First-principles data

Crystal, Space group, System, Functional, Remark, Result, lab value
6H-CGe, "P63mc, hexagonal", "neutral Ge self-interstitial, calculated in a cell of 36 atoms", rev-vdW-DF2, -, calculated widest gap near the Fermi level 0.502 eV; calculated gap between filled and empty levels 0.502 eV, -
MgS4Zn3(11-20) surface, "P3m1, trigonal", slab thickness = 3.8 Å, PBEsol, -, electron affinity 3.21 eV, -
Hf3S3Se5Ta, "Pm, monoclinic", "two-dimensional structure, number of layers: 1", LDA, -, density of states within about 0.2 eV of the Fermi level 0.297 states/eV per atom, -
Al6Cu2Ru, "P-3m1, trigonal", "Mn atom occupying a Cu lattice site, 1 out of 8", PBE, -, density of states within about 0.4 eV of the Fermi level 0.422 states/eV per atom; spin polarisation near the Fermi level -0.99 %; net spin moment of the cell 2.49 μB; largest spin moment on one atom 2.591 μB, -
Co3PdSi4, "R3, rhombohedral", -, WC, "doubtful: the average over energy may be far from the value at the Fermi level itself, and can even change the other way", density of states within about 0.4 eV of the Fermi level 0.351 states/eV per atom, -
S2SeTe2Zn5(010) surface, "Imm2, orthorhombic", slab thickness = 6.2 Å, PBE, -, surface energy 0.31 J/m², -
β-N4Si3(0001) surface, -, slab thickness = 5.9 Å, WC, doubtful: it includes the strain energy of another functional's geometry, surface energy 2.75 J/m², N4Si3 (phase not stated): mean surface energy = 1.8 J/m² (clean powder surface)
C3Ti2Zr, "P-3m1, trigonal", "P atom occupying a C lattice site (next to 3 Ti and 3 Zr), 1 out of 12", PBE, -, substitution energy 0.58 eV, -
GeHf2O8Si, "I-4, tetragonal", "neutral Hf monovacancy (site 1 of 2), calculated in a cell of 24 atoms", PBEsol, -, net spin moment of the cell 4.001 μB; largest spin moment on one atom 0.618 μB, -
Ga5As4Sb, Imm2, "(100) surface, 6.1 Å film", PBE0@PBE, -, ionization potential 5.58 eV, -
Cs2FeCdC6N6, Fm-3m, "neutral Cs vacancy, 32-atom cell, from the pure elements", PET-OMat-S (machine-learned potential), -, defect formation energy 3.03 eV, -
Mo2TaTi, "Fm-3m, cubic", -, BLYP, -, density of states within about 0.4 eV of the Fermi level 1.053 states/eV per atom, -
InGa2Al2Sb5, R3m, "(11-20) surface, 6.6 Å film", PBEsol, -, calculated band gap 0.00 eV, -
rutile SnO2, P42/mnm, "(001) surface, 8.0 Å film", PET-OMat-S (machine-learned potential), -, surface energy 1.85 J/m², -
CHfMoN(11-20) surface, "P3m1, trigonal", slab thickness = 7.4 Å, LDA, -, density of states within about 0.2 eV of the Fermi level 0.561 states/eV per atom, -
Li2MnN2, "P-3m1, trigonal", "C atom occupying a N lattice site, with 6.25% carbon", r2SCAN, -, lattice constant a 3.013 Å; lattice constant c 5.297 Å; mean distance from the doped site to its 6 nearest neighbours 2.009 Å; change in volume per atom 0.777 %, -